Compound	Symmetry	Case	Functional	Remark	Result
amorphous HfO2 surface with an OH density of 6.7 nm⁻²	-	dimethylbis(methylcyclopentadienyl)hafnium adsorbed on a full inhibitor layer of (dimethylamino)trimethylsilane (bound by SiMe3(NMe2) + H* → SiC3H9* + C2H7N; 2.5 per nm²), 1.19 nm² slab cell, gas phase at 10 Pa	transition-state theory on r2SCAN+rVV10	not checked against measurements; one patch of a glass that a learned potential made; with estimated vibrations	base-10 logarithm of the equilibrium fractional coverage of the intact adsorbate at 250 °C, without reactions -8.2
layered hexagonal AlN doped with 33.3 cat% Sc, held flat	-	film constrained in plane to the (0001) net of the wurtzite phase, equibiaxial strain -3%, alloy modeled by one Al32Sc16N48 SQS	HSE06 on r2SCAN+rVV10 geometries	not checked against measurements	VBM relative to the wurtzite film's VBM (anion-aligned) 1.57 eV; lowest unoccupied level with respect to that of the wurtzite film, using the anions for alignment -0.67 eV
perovskite BaTiO3	-	(001) film at 0% biaxial strain, space group R3m, pseudocubic axes a ≤ b	DFT (LDA)	the same calculation in r2SCAN+rVV10 missed its lab check; the cell is polar, so this may be a frozen ferroelectric's response; r2SCAN+rVV10 missed a lab check of how strain shifts anatase's soft mode	ω_soft (E ∥ a) 157 cm^-1; soft phonon frequency for polarization along b 157 cm^-1; frequency of the soft mode polarized along c 157 cm^-1; ratio of the soft-mode dielectric strength to the ionic permittivity along a 0.57; relative contribution of the soft mode to the lattice dielectric constant along b 0.57; proportion of the ionic dielectric response along c arising from the soft phonon 0.77
C54 TiSi2(001) with one adsorbed Ru atom per cell	-	157 Å² surface cell, with a the shortest axis and c the longest	DFT-r2SCAN	not checked against measurements; the bare face reconstructs in this cell; includes a change of the whole surface's reconstruction	fraction of reflected electrons with conserved in-plane wavevector 0.31; share of reflected electrons that change band 0.52
amorphous SiBCN with 8% H (modelled as Si28B24N54C8H10)	-	reaction B-N + NH3 → B-NH2 + H-N of one molecule with one B-N bond, at one 1.51 Å bond picked for a low product, with the attacked B bonded to 3 N, and the leaving N to 1 B and 2 Si at angles of 96° and 105° to the bond	PBE0-D3(BJ) on r2SCAN+rVV10 geometries	not checked against measurements; the glass is a bond-switching model; this glass's gap and easiest reactions may be those of defects	pre-reaction complex (PRC) formation energy from the free gas molecule and the empty glass host -0.64 eV
amorphous In-Ga-Zn oxide (In:Ga:Zn = 4:2:3)	-	O atom (bonded to 1 In and 2 Ga; 2.81 Å from the defect) at interstitial H (charge -1; as a hydroxyl; nearest metals In at 2.4 Å, In at 2.5 Å, Ga at 2.9 Å, Ga at 2.9 Å and In at 3.1 Å)	LAK on r2SCAN geometries	such values missed their lab check; a learned potential made the glass; it may ionize in a larger cell; metals trap two of the electrons, and in HSE06 such forms are almost never as stable as charge +1; includes a lasting rearrangement of the glass	NQCC C_Q for ¹⁷O 5.51 MHz
orthorhombic antipolar ZrO2 (space group No. 61, Pbca) containing gadolinium on 6.25% of its cation sites and charge-balancing oxygen vacancies on 1.56% of its O sites	-	Zr30Gd2O63 SQS supercell, one configuration, matched to the polar phase's (111) plane at 0% biaxial strain, own lowest-energy orientation	DFT (LDA)	not checked against measurements	shortest pseudocubic lattice parameter 5.015 Å; intermediate axis length of the pseudocubic unit cell 5.066 Å; longest pseudocubic axis 5.218 Å
interstitial O in amorphous InGaZnO4 (cooled at 270 K/ps)	-	at a site where it rests at charge 0 as a peroxide ion, with O bonded to Ga at 2.10 Å, In at 2.19 Å, Ga at 2.28 Å, and O bonded to In at 2.22 Å, In at 2.24 Å, Fermi level at the conduction band minimum, against ½O2	DFT-r2SCAN	a learned potential made the glass; not checked against measurements, and a related check on crystals missed; one site in one model	ΔE_f (charge 0) 0.82 eV
(2×2)-O/Ru(0001) (0.25 ML, hcp hollow)	-	Ge atom (in Cl2Ge; bonded to 2 Cl, and to O and Ru of the surface) of reacted GeCl4 (split into Cl2Ge (on O and Ru) and 2 × Cl (on Ru)), adsorbate coverage of 0.99 per nm²	PBEsol ΔSCF on r2SCAN+rVV10 geometries	not checked against measurements; a 3p hole stands in for the 3d one; other products may be lower	Ge 3d5/2 chemical shift from germanium bonded to 4 Cl in the free GeCl4 molecule, vacuum-referenced by adding the adsorbate-free surface's work function -3.88 eV
amorphous SiO2 surface with an OH density of 4.1 nm⁻²	-	reaction O-H* + HfCp2Cl2 → O-Hf(C5H5)Cl2* + CpH (HfCp2Cl2 = dichlorobis(cyclopentadienyl)hafnium) at a full inhibitor layer of (dimethylamino)trimethylsilane (bound by SiMe3(NMe2) + H* → SiC3H9* + C2H7N; 2.8 per nm²), less one molecule per cell,, 1.45 nm² slab cell, gas phase at 10 Pa	transition-state theory on HSE06-D3(BJ)//r2SCAN+rVV10	not checked against measurements; one patch of a glass that a learned potential made; the slab has a lower form; with estimated vibrations	log10 k_fwd (k_fwd in s⁻¹, adsorbed reactant) at 250 °C -9.4
β-silicon nitride	-	substitutional Fe impurity at the Si site, charge -1, spin 5/2, about Cs symmetry, nucleus: N with 2 Si at 1.69 Å and 1 Fe at 1.90 Å, 1.9 Å from the atom with the most spin	r2SCAN on HSE06 geometries	in a test radical the isotropic part was over 25% off the all-electron value	¹⁴N isotropic hyperfine coupling constant 6.89 MHz; ¹⁴N dipolar HFCC A_dip (A∥ = A_iso + 2A_dip) -0.93 MHz
zinc-blende GeSi	-	substitutional Pt impurity at the Si site	r2SCAN with HSE06 band edges	-	q_max (stable charge states) 1 e; lowest value of q among the stable charge states -1 e
amorphous indium-gallium oxide (1:1 In:Ga)	-	O atom (bonded to 3 In and 1 Ga; 2.85 Å from the defect) at interstitial H (charge -1; as H on metal; nearest metals Ga at 1.7 Å, In at 2.0 Å, Ga at 3.3 Å, In at 3.3 Å and In at 3.4 Å)	LAK on r2SCAN geometries	such values missed their lab check; a learned potential made the glass; usually not the lowest form at this charge	NQCC C_Q for ¹⁷O 2.20 MHz
4-monolayer-thick WSe2 film stacked AbA/BcB/CbC/BcB from bottom to top	-	bottom-up stacking notation, uppercase anions	r2SCAN+rVV10	not checked against measurements	mean on-site electrostatic potential of layer 2 with respect to that of layer 1 (layers labeled from the bottom) -40.1 mV; net electron transfer from layer 1 to the overlying layer 2 1.36 ×10¹² cm⁻²; mean on-site electrostatic potential of layer 3 with respect to that of layer 2 (layers labeled from the bottom) -0.7 mV; net electron transfer from layer 2 to the overlying layer 3 -0.02 ×10¹² cm⁻²; mean on-site electrostatic potential of layer 4 with respect to that of layer 3 (layers labeled from the bottom) -7.3 mV; net electron transfer from layer 3 to the overlying layer 4 0.09 ×10¹² cm⁻²
cubic aluminum arsenide	-	substitutional N impurity at the As site, electrically neutral, 1x10^20 defects/cc	r2SCAN + T-matrix and Boltzmann transport	this method missed its lab check	lattice thermal conductivity κ_L at 300 K for a boundary mean free path of 20 nm 6.86 W/(m K); lattice thermal conductivity κ_L at 300 K for a boundary mean free path of 100 nm 15.1 W/(m K); lattice thermal conductivity κ_L at 300 K for a boundary mean free path of 1000 nm 31.0 W/(m K)
isolated system of one neutral thallium atom and one neutral bismuth atom	-	energy: CM frame, scattering: classical, potential: repulsive part, state: lowest found	scalar-relativistic LDA	not checked against measurements	momentum-transfer cross section at 100 eV 6.27 Å²; momentum-transfer cross section at 300 eV 4.24 Å²; momentum-transfer cross section at 1000 eV 2.54 Å²; momentum-transfer cross section at 3000 eV 1.46 Å²
isolated system of one neutral beryllium atom and one neutral tungsten atom	-	energy: CM frame, scattering: classical, potential: repulsive part, state: lowest found	scalar-relativistic ωB97M-V	not checked against measurements	momentum-transfer cross section at 100 eV 2.35 Å²; momentum-transfer cross section at 300 eV 1.33 Å²; momentum-transfer cross section at 1000 eV 0.621 Å²; momentum-transfer cross section at 3000 eV 0.274 Å²
isolated system of one neutral germanium atom and one neutral barium atom	-	most stable electronic state found, E = 0 for the dissociated atoms	scalar-relativistic ωB97M-V	not checked against measurements	interatomic potential at 0.3 Å 10435.9 eV; interatomic potential at 0.35 Å 7077.8 eV; interatomic potential at 0.4 Å 4917.6 eV; interatomic potential at 0.45 Å 3455.0 eV; interatomic potential at 0.5 Å 2508.6 eV; interatomic potential at 0.6 Å 1420.5 eV
indium phosphide	F-43m, no. 216	cleavage through a sheet of interstitial H in the (110) plane, 4.05 H/nm² (1 per primitive 2D cell) in the cleavage plane, charge-neutral cell, interlayer spacing of 2.09 Å at the cut, both faces terminated by In and P	DFT-r2SCAN	not checked against measurements	change in the work of rigid separation from the pure host value, per hydrogen atom -1.01 eV; critical cleavage stress σ_c for rigid separation 11.5 GPa; relative change in peak traction with respect to the pure crystal -20.5 %
a free-standing (100) film of 8 cation layers cut from rock salt (Fm-3m) MgO	-	in-plane lattice relaxed, with areas as cut, bare	r2SCAN+rVV10	the same calculation in HSE06 missed its lab check; the k-mesh can miss a band edge	ionization energy from the bulk VBM averaged over both surfaces 5.39 eV
bond scission in Ta(CH3)3(NH3)Cl2* to give Ta(CH3)3Cl2* and NH3* on the N-terminated ε-TaN(10-11) slab	-	-	r2SCAN+rVV10//rev-vdW-DF2	this method puts whole depositions too far uphill	reaction energy at infinite separation of the adsorbed species -1.11 eV
otherwise hydrogen-terminated Si(111) surface	-	reaction BH3(g) → BH2* + H* (dissociative adsorption) at two neighbouring top atoms (bare Si and bare Si), cell cross-section 1.15 nm² parallel to the surface	rev-vdW-DF2//r2SCAN+rVV10	not checked against measurements	E_ads of the unreacted molecule (negative = bound) -1.45 eV; reaction energy relative to the separated reactants -2.33 eV
Si-doped m-ZrO2 (P21/c), 3.12 cat% Si	-	relaxed lattice parameters and positions (zero stress), one Zr31SiO64 SQS, no configurational averaging	HSE06 on r2SCAN+rVV10 geometries	not checked against measurements	HOMO energy relative to the polar Pca2_1 phase, anion-aligned 0.05 eV; conduction band edge relative to that of the polar Pca21 phase, with levels aligned at the anions -0.22 eV
solid Ga2(C4H10N2O2)(iPr)4 (C4H10N2O2 has SMILES CN([O-])CCN(C)[O-])	-	molecular crystal, space group P-1, 2 formula units per primitive cell	rev-vdW-DF2	this method missed its lab check on differences between like compounds; this functional's sublimation energies depend on the pseudopotentials	electronic sublimation energy (no vibrational corrections) 133.1 kJ mol⁻¹; ΔH_sub(298 K) estimated as ΔE_static − 2RT 128.2 kJ mol⁻¹; intermolecular cohesive energy (molecules fixed in their crystal conformation) 137.5 kJ mol⁻¹; molecular relaxation energy (gas-phase minimum minus isolated molecule at its crystal geometry) -4.3 kJ mol⁻¹